First-principles data

Formula  Space group  Case  Theory  Remark  Result
Al<sub>5</sub>Ag  P-3m1  Si at the Al position (Si<sub>Al</sub>) (site 1 of 3), 1 in 20  GGA-PBEsol  -  substitution energy 0.36 eV
YTiGe  I4/mmm  (100) surface, 6.0 Å film  HSE06  -  work function 3.68 eV
BaSb<sub>2</sub>B<sub>2</sub>O<sub>7</sub>  R32  -  DD-r²SCANH  -  calculated widest gap near the Fermi level 4.537 eV; calculated gap between filled and empty levels 4.537 eV
Nb3Cr3C  Fd-3m  Hf substituting for Nb, 1 in 12  r²SCAN  -  substitution energy -0.03 eV
MnCa<sub>2</sub>I<sub>6</sub>  -  2D sheet  vdW-DF-C09  -  largest spin moment on one atom 4.609 μB
Ca<sub>3</sub>S<sub>5</sub>O  Imm2  -  GGA-PBEsol  -  electron effective mass 0.31 m_e
BeZn3Te4  P-43m  Se substituting for Te, 1 in 16  HSE06  -  calculated widest gap near the Fermi level 2.610 eV; calculated gap between filled and empty levels 2.610 eV
SrPtPoO6  P312  -  r²SCAN  -  lattice constant a 5.384 Å; lattice constant c 5.378 Å
AgNiF<sub>2</sub>  R-3m  (11-20)-oriented surface, 8.7 Å film  AM05  -  work function 4.16 eV
1T-SnSSe  -  2D sheet, 1 layer  r²SCAN+D3(BJ)  -  formation energy -0.42 eV/atom
GdCu2Ge2  I4/mmm  (100) surface, 8.1 Å film  HSE06  -  work function 4.20 eV
ordered W<sub>0.75</sub>Mo<sub>0.25</sub>Ge<sub>0.5</sub>Si<sub>1.5</sub>  C2/m  As at the Si position (As<sub>Si</sub>) (next to 3 Mo, 5 Si and 2 W), 1 in 18  r²SCAN  -  lattice constant a 8.548 Å; lattice constant b 3.247 Å; lattice constant c 12.55 Å; mean distance from the doped site to its 10 nearest neighbours 2.662 Å; change in volume per atom 0.680 %
RuIrCuAl  P4mm  (110) surface, 10.1 Å film  LDA  -  work function 4.93 eV
Ru<sub>3</sub>WTa<sub>4</sub>  I4/mmm  neutral vacancy on the Ta sublattice (V<sub>Ta</sub>), 32-atom cell  r²SCAN-L  -  density of states within about 0.4 eV of the Fermi level 0.596 states/eV per atom
MoSi2-type PdTi<sub>2</sub>  I4/mmm  Si at the Ti position (Si<sub>Ti</sub>), 1 in 18  HSE06  -  substitution energy -0.54 eV
KCrS2  P-3m1  (11-20) surface, 5.4 Å film  r²SCAN  -  mean distance to the nearest neighbour 2.461 Å; distance between the film's outermost nuclei 4.701 Å; shortest distance between two atoms 2.242 Å
Ta2WMn  P4/mmm  (110) surface, 4.4 Å film  TASK  -  magnetic moment 0.69 μB/atom
IrSn2  Fm-3m  Ge substituting for Sn, 3.12% Ge  r²SCAN  -  lattice constant a 6.354 Å; mean distance from the doped site to its 4 nearest neighbours 2.660 Å; change in volume per atom -0.668 %
Ru2Ni3Cu2  R3m  (11-20) surface, 6.4 Å film  GGA-PBEsol  -  density of states within about 0.2 eV of the Fermi level 1.263 states/eV per atom; spin polarisation near the Fermi level -32.99 %; largest spin moment on one atom 0.597 μB
RuZr<sub>6</sub>TeSe  P-6  -  rMS-RPBEl  -  volume 20.7 Å³/atom
Cu<sub>5</sub>Au<sub>2</sub>Pd<sub>4</sub>  C2/m  -  optB88-vdW  doubtful: it includes the strain energy of another functional's geometry  formation energy -0.07 eV/atom
ordered TiTa<sub>0.5</sub>Nb<sub>0.5</sub>C<sub>2</sub>  I4/mmm  Si at the C position (Si<sub>C</sub>) (next to 2 Nb, 2 Ta and 2 Ti), 1 in 16  r²SCAN+rVV10+SOC  -  density of states within about 0.4 eV of the Fermi level 0.298 states/eV per atom
Ga<sub>2</sub>In<sub>2</sub>BAs<sub>5</sub>  I-4m2  (100)-oriented surface, 4.0 Å film  HISS  doubtful: it includes the strain energy of another functional's geometry  surface energy 0.50 J/m2
InNa<sub>4</sub>Br<sub>5</sub>  I4/m  (100)-oriented surface, 19.2 Å film  LDA  doubtful: it includes the strain energy of another functional's geometry  surface energy 0.26 J/m2